Formula, Method, Remark, Result
HgI2(001) contacted by Sr2Nb5O9(001), r²SCAN+rVV10 with HSE06 band edges, this method failed a lab check: a barrier's change between two metals on one substrate, Schottky barrier to the conduction band -0.00966 eV; Schottky barrier to the valence band 1.78 eV
KNdS2(10-14) contacted by LaNi2(110), r²SCAN+rVV10 with HSE06 band edges, this method failed a lab check: a barrier's change between two metals on one substrate; 4f levels left out, Schottky barrier to the conduction band 0.275 eV; Schottky barrier to the valence band 2.80 eV
WSi2/Ge(111) Schottky junction, r²SCAN with HSE06 band edges, -, Schottky barrier to the conduction band 0.736 eV; Schottky barrier to the valence band -0.0832 eV
MgB4(001) contacted by RuO2(101), r²SCAN+rVV10 with HSE06 band edges, this method failed a lab check: a barrier's change between two metals on one substrate, Schottky barrier to the conduction band 0.811 eV; Schottky barrier to the valence band -0.137 eV
CaI2(0001) contacted by RhTe(10-10), r²SCAN+rVV10 with HSE06 band edges, this method failed a lab check: a barrier's change between two metals on one substrate, Schottky barrier to the conduction band 2.11 eV; Schottky barrier to the valence band 2.17 eV
SrHfO3(010) contacted by Au(100), r²SCAN+rVV10 with HSE06 band edges, this method failed a lab check: a barrier's change between two metals on one substrate, Schottky barrier to the conduction band 2.85 eV; Schottky barrier to the valence band 2.90 eV
Pm-3m YB6(110) on P-4m2 InGaAs2(112) [zincblende (110)], r²SCAN+rVV10 with HSE06 band edges, this method failed a lab check: a barrier's change between two metals on one substrate, Schottky barrier to the conduction band 0.403 eV; Schottky barrier to the valence band 0.156 eV
LaYO3(110) contacted by V2AlC(0001), r²SCAN+rVV10 with HSE06 band edges, this method failed a lab check: a barrier's change between two metals on one substrate, Schottky barrier to the conduction band 2.09 eV; Schottky barrier to the valence band 4.26 eV
HfSi2/BeTe(110) Schottky junction, r²SCAN with HSE06 band edges, this method failed a lab check: a barrier's change between two contacts on one III–V crystal; this method failed a lab check: a barrier's change between two nitrides or other such compounds on Si or Ge, Schottky barrier to the conduction band 1.67 eV; Schottky barrier to the valence band 0.734 eV
"BaO2(110) contacted by Pt(100), fit 3", r²SCAN+rVV10 with HSE06 band edges, this method failed a lab check: a barrier's change between two metals on one substrate, Schottky barrier to the conduction band 1.13 eV; Schottky barrier to the valence band 2.73 eV
Pm-3m ScPt(111) on P4/nmm NdOBr(001), r²SCAN+rVV10 with HSE06 band edges, this method failed a lab check: a barrier's change between two metals on one substrate; 4f levels left out, Schottky barrier to the conduction band 1.58 eV; Schottky barrier to the valence band 3.92 eV
CaSe(100) contacted by Ta4AlC3(0001), r²SCAN+rVV10 with HSE06 band edges, this method failed a lab check: a barrier's change between two metals on one substrate, Schottky barrier to the conduction band 0.264 eV; Schottky barrier to the valence band 2.58 eV
Zn(0001) on Y2SiO5(001) (X2 oxyorthosilicate structure), r²SCAN+rVV10 with HSE06 band edges, -, Schottky barrier to the conduction band 3.05 eV
hexagonal BN(0001) contacted by NiSb(10-10), r²SCAN+rVV10 with HSE06 band edges, this method failed a lab check: a barrier's change between two metals on one substrate, Schottky barrier to the conduction band 3.25 eV; Schottky barrier to the valence band 2.27 eV
Y3Al5O12(100) contacted by ErMg(100), r²SCAN+rVV10 with HSE06 band edges, this method failed a lab check: a barrier's change between two metals on one substrate; 4f levels left out, Schottky barrier to the conduction band 1.07 eV; Schottky barrier to the valence band 5.17 eV
NiSi/InGaAs2(110) Schottky junction, r²SCAN with HSE06 band edges, this method failed a lab check: a barrier's change between two contacts on one III–V crystal; this method failed a lab check: a barrier's change between two nitrides or other such compounds on Si or Ge, Schottky barrier to the conduction band -0.156 eV; Schottky barrier to the valence band 0.674 eV